Computed values

DD-r2SCAN gives iron at an interstitial site in 4H-SiC (μ_tot(q = 0) = 2 μB, μ_tot(q = -1) = 1 μB) a trap level E_t − E_v (0/-1) of 2.80 eV and a trap depth E_c − E_t (0/-1) of 0.70 eV. DFT-HSE06 gives interstitial Mn in monoclinic HfO2 (space group P21/c) (remark: a lower state may be missing; less sure for a partly filled d or f shell; a charge may not be stable; the carriers may be the host's own; the host's gap may be too narrow; this method missed its lab check) a trap level E_t − E_v (+4/+3) of 0.12 eV and a trap depth E_c − E_t (+4/+3) of 5.57 eV. DFT-HSE06 predicts that (N_Te–V_Te) pair, both in one Te plane, in free-standing trigonal-prismatic (2H) monolayer MoTe2 (remark: such values missed their lab check) has a trap level E_t − E_v (+1/0) of -0.04 eV, a trap depth E_c − E_t (+1/0) of 1.61 eV, a CTL (+1/0) w.r.t. vacuum of -5.26 eV, a trap level E_t − E_v (0/-1) of 0.69 eV, a trap depth E_c − E_t (0/-1) of 0.88 eV and a CTL (0/-1) w.r.t. vacuum of -4.52 eV. G0W0@r2SCAN + r2SCAN+rVV10 relaxation energies predicts that chromium on the molybdenum site in 3R-MoS2 (remark: less sure for a partly filled d or f shell; not converged with the cell's size; not checked against measurements) has a trap level E_t − E_v (0/-1) of 1.22 eV. rev-vdW-DF2 gives an adatom of O on free-standing monolayer WSe2 (2H) under 2% biaxial compression (remark: the same atoms are lower as another defect; such values missed their lab check) a trap level E_t − E_v (0/-1) of 1.84 eV, a trap depth E_c − E_t (0/-1) of -0.29 eV and a CTL (0/-1) w.r.t. vacuum of -3.40 eV. DD-RSH-CAM predicts that nitrogen on the oxygen site in normal spinel Al2MgO4 (remark: the host's gap may be too wide; this method missed its lab check) has a trap level E_t − E_v (+2/+1) of 2.76 eV, a trap depth E_c − E_t (+2/+1) of 6.48 eV, a trap level E_t − E_v (+1/0) of 3.17 eV, a trap depth E_c − E_t (+1/0) of 6.06 eV, a trap level E_t − E_v (0/-1) of 4.27 eV and a trap depth E_c − E_t (0/-1) of 4.96 eV. r2SCAN with HSE06 band edges gives interstitial Pt in monoclinic ZrO2 (space group P21/c) (remark: a lower state may be missing; spin-orbit coupling matters here, and is left out; less sure for a partly filled d or f shell; the host's gap may be too narrow) a trap level E_t − E_v (+2/0) of 3.27 eV and a trap depth E_c − E_t (+2/0) of 1.93 eV. DD-PBE0 on r2SCAN geometries predicts that a single Zn impurity atom in glassy SiOₓ with x = 1.5 (ensemble mean over amorphous models, lowest-energy site in each) (remark: not checked against measurements; the glass is a bond-switching model) has a trap level E_t − E_v (+2/0) of 1.86 eV. DFT-HSE06 gives Si on Al's site in α-AlF3 (space group R-3c) (remark: the host's gap may be too narrow; this method missed its lab check) a trap level E_t − E_v (+1/-1) of 8.76 eV and a trap depth E_c − E_t (+1/-1) of 1.77 eV. r2SCAN with HSE06 band edges predicts that carbon on the niobium site in zeta-Nb2O5 (remark: the host's gap is unsure; the carriers probably lie mostly on the host's atoms; this method missed its lab check) has a trap level E_t − E_v (+3/-1) of 1.63 eV and a trap depth E_c − E_t (+3/-1) of 2.43 eV. DFT-HSE06 predicts that N_O in a-InGaZnO4 (where the host O had one 1.92 Å bond to Ga and three bonds to Zn of 1.94, 1.99 and 2.06 Å) (remark: a learned potential made the glass; not checked against measurements, and a related check on crystals missed; one site in one model) has a trap level E_t − E_v (+1/-1) of 1.27 eV. r2SCAN with HSE06 band edges gives arsenic on the boron site in c-BN (remark: an unsure finite-size correction; the host's gap may be too narrow) a trap level E_t − E_v (+2/+1) of 3.98 eV and a trap depth E_c − E_t (+2/+1) of 1.81 eV. DFT-r2SCAN predicts that a carbon vacancy in cubic diamond (C) (μ_tot(q = +2) = 0 μB, μ_tot(q = +1) = 1 μB) (remark: one charge would lose its carrier to a band; this method missed its lab check) has a trap level E_t − E_v (+2/+1) of -0.12 eV and a trap depth E_c − E_t (+2/+1) of 4.48 eV. DFT-HSE06 gives copper on the silicon site in quartz (SiO2) (space group P3221, #154) (μ_tot(q = 0) = 3 μB, μ_tot(q = -1) = 2 μB) a trap level E_t − E_v (0/-1) of 1.96 eV and a trap depth E_c − E_t (0/-1) of 5.86 eV. HISS gives Ag on Si's site next to interstitial H in diamond cubic Si (space group Fd-3m) (net spin 1 μB at charge -1 and 0 μB at charge -2) (remark: this level is far from its measurements; this method missed its lab check) a trap level E_t − E_v (-1/-2) of 1.38 eV and a trap depth E_c − E_t (-1/-2) of 0.04 eV. DD-r2SCAN predicts that Rh on Hf's site in HfZrO4 (space group Pc) (an ordered alloy, in its lowest form at each charge) (remark: not checked against measurements) has a trap level E_t − E_v (+1/0) of 1.40 eV, a d(E_T − E_V)/dp, +1/0 level of -8 meV/GPa and a d(E_C − E_T)/dp, +1/0 level of 22 meV/GPa. DFT-HSE06 predicts that arsenic on the aluminum site in AlSb (remark: spin-orbit coupling matters here, and is left out) has a trap level E_t − E_v (+1/0) of 0.65 eV and a trap depth E_c − E_t (+1/0) of 1.11 eV. r2SCAN with HSE06 band edges + a polaron self-interaction correction predicts that H on O's site in tetragonal BaTiO3 (space group P4mm) (on the 1b site with 2 Ti neighbours at a mean 2.05 Å) (remark: the perfect host is probably unstable at 0 K; the host's gap is unsure; this method missed its lab check) has a trap level E_t − E_v (+1/0) of 3.21 eV and a trap depth E_c − E_t (+1/0) of 0.09 eV. HSE06 + a hydrogenic model with r2SCAN's band mass gives Hf on Zn's site in wurtzite ZnO (space group P63mc) (remark: spin-orbit coupling matters here, and is left out; less sure for a partly filled d or f shell; the host's gap may be too narrow) a trap level E_t − E_v (+2/+1) of 2.41 eV, a trap depth E_c − E_t (+2/+1) of 0.13 eV, a trap level E_t − E_v (+1/0) of 2.51 eV and a trap depth E_c − E_t (+1/0) of 0.03 eV. G0W0@r2SCAN + r2SCAN+rVV10 relaxation energies predicts that phosphorus at an interstitial site in α-As2Se3 (remark: a lower state may be missing; a charge may not be stable; not converged with the cell's size; not checked against measurements) has a trap level E_t − E_v (+1/0) of 0.90 eV and a trap level E_t − E_v (0/-1) of 0.92 eV. DD-RSH-CAM predicts that arsenic on the aluminum site in AlN (remark: a charge may not be stable) has a trap level E_t − E_v (-2/-4) of 6.15 eV and a trap depth E_c − E_t (-2/-4) of 0.25 eV. DFT-HSE06 predicts that free-standing InSe monolayer with Si at the Se site (remark: a charge is only barely stable; such values missed their lab check) has a trap level E_t − E_v (+2/+1) of 0.01 eV, a trap depth E_c − E_t (+2/+1) of 2.26 eV and a CTL (+2/+1) w.r.t. vacuum of -6.42 eV. DFT-HSE06 gives intralayer Zr interstitial in free-standing monolayer 1T-ZrS2 (remark: such values missed their lab check) a trap level E_t − E_v (+2/+1) of 1.34 eV, a trap depth E_c − E_t (+2/+1) of 0.71 eV and a CTL (+2/+1) w.r.t. vacuum of -5.77 eV. DD-RSH-CAM predicts that As on Ti's site in Pb2ZrTiO6 (space group R3m) (remark: this method missed its lab check) has a trap level E_t − E_v (+1/-1) of 2.66 eV and a trap depth E_c − E_t (+1/-1) of 1.72 eV. DD-RSH-CAM predicts that manganese on the gallium site in GaAs (remark: spin-orbit coupling matters here, and is left out; may be too deep; less sure for a partly filled d or f shell; this method missed its lab check) has a trap level E_t − E_v (0/-1) of 0.23 eV and a trap depth E_c − E_t (0/-1) of 1.34 eV. When GaAs (F-43m) is measured, the defect level above the valence band is 0.113 eV (for Mn, acceptor) and the defect level above the valence band is 0.1 eV (for Mn, single acceptor (0/-)). DFT-HSE06 gives adjacent S vacancies on opposite sides of the layer in free-standing monolayer 1T-HfS2 (remark: a shallow level, mostly set by the cell's size; depends on the cell's size; such values missed their lab check) a trap level E_t − E_v (+2/+1) of 1.57 eV, a trap depth E_c − E_t (+2/+1) of 0.61 eV, a CTL (+2/+1) w.r.t. vacuum of -5.49 eV, a trap level E_t − E_v (+1/0) of 1.91 eV, a trap depth E_c − E_t (+1/0) of 0.27 eV and a CTL (+1/0) w.r.t. vacuum of -5.14 eV. r2SCAN with HSE06 band edges gives carbon on the nitrogen site in orthorhombic Ta3N5 (Wyckoff 4c, CN = 4 (Ta), d_avg = 2.14 Å) (remark: an unsure finite-size correction; a charge may not be stable; this method missed its lab check) a trap level E_t − E_v (+5/-1) of 1.14 eV and a trap depth E_c − E_t (+5/-1) of 1.13 eV. r2SCAN with HSE06 band edges gives W on Ge's site in alpha-quartz GeO2 (space group P3121) (remark: spin-orbit coupling matters here, and is left out; less sure for a partly filled d or f shell; the host's gap may be too narrow) a trap level E_t − E_v (+2/+1) of 3.33 eV, a trap depth E_c − E_t (+2/+1) of 2.15 eV, a trap level E_t − E_v (+1/0) of 4.83 eV and a trap depth E_c − E_t (+1/0) of 0.66 eV. r2SCAN+rVV10 on r2SCAN geometries predicts that Mg interstitial in a-AlN (ensemble mean over amorphous models, lowest-energy site in each) (remark: not checked against measurements; a learned potential made the glass; a charge between them is left out, as it didn't stay on the guest) has a trap level E_t − E_v (+2/0) of 1.75 eV. r2SCAN+rVV10 + SOC predicts that a vacancy of S beside a vacancy of S across the layer in free-standing monolayer 2H-WS2 (remark: such values missed their lab check) has a trap level E_t − E_v (0/-1) of 1.48 eV, a trap depth E_c − E_t (0/-1) of 0.23 eV and a CTL (0/-1) w.r.t. vacuum of -4.24 eV. r2SCAN+rVV10 gives a vacancy of Se in free-standing monolayer 1T-SnSe2 (remark: a carrier spreads over the cell; such values missed their lab check) a trap level E_t − E_v (+2/+1) of 0.19 eV, a trap depth E_c − E_t (+2/+1) of 0.92 eV, a CTL (+2/+1) w.r.t. vacuum of -6.15 eV, a trap level E_t − E_v (+1/0) of 0.63 eV, a trap depth E_c − E_t (+1/0) of 0.48 eV and a CTL (+1/0) w.r.t. vacuum of -5.71 eV. DFT-r2SCAN gives a vacant silicon site in zincblende Si0.5Ge0.5 (space group F-43m, #216) (ordered alloy, total magnetic moment 3 μB for q = -1 and 2 μB for q = -2) (remark: the spin is unsure; this method missed its lab check) a trap level E_t − E_v (-1/-2) of 0.61 eV and a trap depth E_c − E_t (-1/-2) of 0.16 eV.